Crystal & Space group & System & Method & Remark & Result \\
\hline
monoclinic Mg$_2$Hf$_2$AsP$_3$ & Pm, #6 & under 3 GPa pressure & MACE-MPA-0 (machine-learned potential) & - & frequency of the lowest Γ-point optical mode (negative values denote imaginary frequencies) 60.16 cm⁻¹ \\
monoclinic Sr$_3$Ca$_5$N$_4$Se & Cm, #8 & - & r²SCAN+D3(BJ)-ATM & - & reciprocal of the direction-averaged inverse hole effective mass 0.660 mₑ \\
NbSTe & P3m1 & on the lattice of VSTe & rVV10 & without LO-TO splitting & ω$_{max}$(Γ) 334 cm⁻¹ \\
orthorhombic RbCa$_2$Cl$_5$ (rubidium calcium chloride) & Immm, #71 & - & r2SCAN & - & frequency of the lowest Γ-point optical mode (negative values denote imaginary frequencies) 43.90 cm⁻¹; average ε$_∞$ 2.745; mean long-wavelength refractive index 1.657 \\